## Bi$_{2}$InS$_{4}$I [#12]
r2SCAN+rVV10 results
hole mass (along b): 0.49 m_e
hole mass (at 8° from a): 3.0 m_e
hole mass (at 8° from the normal to the ab plane): 6.7 m_e

## La2NCl2F [Ibam]
DFT-r2SCAN results
hole mass (along c): 0.95 m_e
hole mass (along a): 16 m_e

## BaY$_{2}$ZnO$_{5}$ [#62]
DFT-r2SCAN results
hole mass (along b): 0.61 m_e
hole mass (along a): 0.98 m_e
hole mass (along c): 11 m_e

## FeScO$_{3}$ [#185]
r2SCAN+U results
hole mass (in the ab plane): 4.8 m_e
hole mass (along c): 1.8 m_e

## In$_{2}$AlF$_{9}$ [#150]
DFT-r2SCAN results
hole mass (in the ab plane): 4.3 m_e
hole mass (along c): 4.9 m_e

## Li$_{2}$Sn(OH)$_{6}$·2H$_{2}$O [#14]
DFT-r2SCAN results
hole mass (at 15° from the normal to the bc plane): 14 m_e
hole mass (along b): 15 m_e
hole mass (at 15° from c): 16 m_e

## InTa2F11 [Ibam]
DFT-r2SCAN results
hole mass (along c): 2.0 m_e
hole mass (along b): 4.5 m_e
hole mass (along a): 7.9 m_e

## YAgTeSe [#4]
r2SCAN+rVV10 results
hole mass (along b): 0.32 m_e
hole mass (at 10° from the normal to the bc plane): 0.46 m_e
hole mass (at 10° from c): 0.67 m_e

## C$_{6}$H$_{20}$N$_{2}$O$_{8}$P$_{2}$ [#14]
r2SCAN+rVV10 results
hole mass (along b): 3.1 m_e
hole mass (at 24° from [101]): 20 m_e
hole mass (at 11° from [10−1]): 32 m_e

## Li$_{2}$HfBr$_{6}$ [#162]
r2SCAN+rVV10 results
hole mass (in the ab plane): 3.9 m_e
hole mass (along c): 0.57 m_e

## C$_{4}$H$_{8}$ClCuOS [#14]
r2SCAN+rVV10 results
hole mass (along c): 3.6 m_e
hole mass (along b): 11 m_e

## Na2LaAcSe4 [P2/m]
r2SCAN+rVV10 results
hole mass (normal to the bc plane): 0.83 m_e
hole mass (along c): 2.1 m_e
hole mass (along b): 2.1 m_e

## NaTl$_{2}$InCl$_{6}$ [#87]
r2SCAN+rVV10 results
hole mass (in the ab plane): 4.9 m_e
hole mass (along c): 3.2 m_e

## C$_{14}$H$_{16}$NiO$_{2}$P$_{2}$Se$_{4}$ [#2]
r2SCAN+rVV10 results
hole mass (at 6° from [101]): 14 m_e
hole mass (at 8° from [10−1]): 25 m_e

## Cs$_{2}$EuF$_{5}$ [#12]
DFT-r2SCAN results
hole mass (along b): 27 m_e

## Sr2ErRuO6 [P21/c]
DFT-r2SCAN results
hole mass (along b): 2.1 m_e
hole mass (along a): 2.4 m_e